First-principles data

Calculations on Ca3Cu4Zn4 (Immm, no. 71) with r2SCAN yield a formation energy of -0.18 eV per atom. With r2SCAN, we obtain for Y3Rh8Pd (R3m) a formation energy of -0.57 eV per atom. Calculations on CeMnRbSe3 (Cmcm, no. 63) with r²SCAN+rVV10 yield a formation energy of -1.65 eV per atom. With r2SCAN, we obtain for inverse Heusler AlMn2Ni a formation energy of -0.31 eV per atom. Calculations on Ga2Sr (Imma, no. 74) with r2SCAN yield a formation energy of -0.55 eV per atom. Calculations on Sr4Hf3IrO12 (P-1) with r2SCAN yield a formation energy of -3.19 eV per atom. Calculations on CuNbRh (I4mm, no. 107) with r2SCAN yield a formation energy of -0.25 eV per atom. Calculations on C5H4O2N2 (P21, no. 4) with r²SCAN+rVV10 yield a formation energy of -0.28 eV per atom. Calculations on Au14CrSb (Amm2, no. 38) with r2SCAN yield a formation energy of 0.02 eV per atom. With r²SCAN+rVV10, we obtain for C6H4N6 (P21/c, no. 14) a formation energy of 0.29 eV per atom. With r2SCAN, we obtain for BaO3RhSr (C2/m, no. 12) a formation energy of -2.24 eV per atom. With r²SCAN+rVV10, we obtain for Br6CaU (C2/c, no. 15) a formation energy of -1.85 eV per atom. Calculations on CrFe2AlB4 (Pmmm) with r2SCAN yield a formation energy of -0.30 eV per atom. With r2SCAN, we obtain for Ba8InSn2 (C2/m, no. 12) a formation energy of -0.51 eV per atom. Calculations on As2NiSr (Cmcm, no. 63) with r2SCAN yield a formation energy of -0.81 eV per atom. Calculations on PdRb2S4W (Fddd, no. 70) with r²SCAN+rVV10 yield a formation energy of -1.01 eV per atom. Calculations on Ag2La5 (C2/c, no. 15) with r2SCAN yield a formation energy of -0.11 eV per atom. With r²SCAN+U, we obtain for CaO12P3TiW (Cc, no. 9) a formation energy of -2.73 eV per atom. With r2SCAN, we obtain for CeF6Tl2 (Immm, no. 71) a formation energy of -3.11 eV per atom. With r2SCAN, we obtain for CuS3SnY (Pnma, no. 62) a formation energy of -1.18 eV per atom. With r²SCAN+U, we obtain for LiMn2O8P2 (P21, no. 4) a formation energy of -2.43 eV per atom. With r2SCAN, we obtain for CrP4 (C2/c, no. 15) a formation energy of -0.32 eV per atom. As measured, O4PbSe (P21/c) has a formation enthalpy of -609.2 kJ/mol (298 K). Calculations on O4PbSe (I41/a, no. 88) with r2SCAN yield a formation energy of -1.03 eV per atom. With r2SCAN, we obtain for Ni2Zn2Ga (C2/m) a formation energy of -0.24 eV per atom. With r2SCAN, we obtain for AsCa5N5 (Pbcm, no. 57) a formation energy of -0.95 eV per atom. With r2SCAN, we obtain for Bi3(Se2O5)(SeO3)3F (P21) a formation energy of -1.10 eV per atom. Calculations on PuGeOSe2 (P21/m) with r2SCAN yield a formation energy of -1.67 eV per atom. Calculations on NbPd2Se3 (P21/m, no. 11) with r²SCAN+rVV10 yield a formation energy of -0.58 eV per atom. Calculations on CsIn2VCl6 (P21/c) with r²SCAN+U+rVV10 yield a formation energy of -1.45 eV per atom. Calculations on NbCr2B2 (I4/mmm) with r2SCAN yield a formation energy of -0.39 eV per atom. With r²SCAN+rVV10, we obtain for AgBrCl2Pb (P21/m, no. 11) a formation energy of -1.00 eV per atom. Calculations on IrNiSn2Sr (P4/nmm, no. 129) with r2SCAN yield a formation energy of -0.46 eV per atom.